Computed values

[RPA@r2SCAN] CoNbTi2Si4 [Pmmm]: E_f = -0.29 eV atom⁻¹
[HSE06 hybrid DFT] PtRu5CoTa5 [Imm2]: E_f = -0.46 eV atom⁻¹
[r2SCAN meta-GGA] AuCaO2 [Cmmm]: E_f = -1.69 eV atom⁻¹
[SevenNet-l3i5 (machine-learned potential)] Nb3VC2N2 [P3m1]: E_f = -0.54 eV atom⁻¹
[N12] IrFeNb4Ta2 [Pm] (remark: doubtful: it includes the strain energy of another functional's geometry): E_f = -0.24 eV atom⁻¹
[DFT (PBEsol)] TiFe4In [F-43m] (remark: doubtful): E_f = -0.18 eV atom⁻¹
[HSE06 hybrid DFT] Hf4AuHgC2 [P-6m2] (remark: doubtful: it includes the strain energy of another functional's geometry): E_f = -0.76 eV atom⁻¹
[GAM] ordered Ge0.5Sn0.5S0.75Te0.25 [Cm] (remark: doubtful: it includes the strain energy of another functional's geometry): E_f = -0.06 eV atom⁻¹
[BEEF-vdW] Al3ZnCo4 [P4/mmm]: E_f = -0.46 eV atom⁻¹
[DFT (PBEsol)] V2CoNi2Si4 [P3m1]: E_f = -0.26 eV atom⁻¹
[SevenNet-l3i5 (machine-learned potential)] Zn4PdU [F-43m]: E_f = -0.05 eV atom⁻¹
[r2SCAN meta-GGA] rubidium hexafluorotantalate(V) [R-3m]: E_f = -3.47 eV atom⁻¹
[DFT (PBEsol)] ordered KZn1.5Cd2.5PAs2 [Fmm2]: E_f = -0.19 eV atom⁻¹
[PET-OMAD-S (machine-learned potential)] Pd8Rh [I4/mmm]: E_f = 0.04 eV atom⁻¹
[DFT (PBEsol)] Cu2HgSiSeTe3 [Cm]: E_f = -0.14 eV atom⁻¹
[DFT-LDA] Zr3Te2Se [R32]: E_f = -1.16 eV atom⁻¹
[AM05] Bi2PbGa [Fm-3m]: E_f = 0.11 eV atom⁻¹
[HSE06 hybrid DFT] Co2MgO3 [Cmmm] (remark: doubtful: it includes the strain energy of another functional's geometry): E_f = -1.41 eV atom⁻¹
[r2SCAN meta-GGA] GaMn6Ge [P-6m2]: E_f = -0.09 eV atom⁻¹
[N12] PdS2Br6 [P-1] (remark: doubtful: it includes the strain energy of another functional's geometry): E_f = -0.08 eV atom⁻¹
[RPA@r2SCAN] GaNiAgSc [F-43m]: E_f = -0.36 eV atom⁻¹
[BEEF-vdW] Mo3Pt5 [P4/mmm]: E_f = -0.29 eV atom⁻¹
[MS-B86bl] magnesium indium selenide [P-42m]: E_f = -0.73 eV atom⁻¹
[r2SCAN meta-GGA] Tl2MgH4 [I4/mmm]: E_f = 0.14 eV atom⁻¹